First-principles data

| Compound | Case | Method | Remark | Average net Bader charge of surface H₂O not coordinated to any cation [e] |
|---|---|---|---|---|
| free-standing (110) slab of nonpolar orthorhombic (Pbcn) HfO₂ with 4 cation layers | top and bottom surfaces each with 3 H₂O added per 39 Å², Miller indices of the 4.9 × 5.7 × 5.2 Å cell | r2SCAN+rVV10 | not checked against measurements | 0.00 |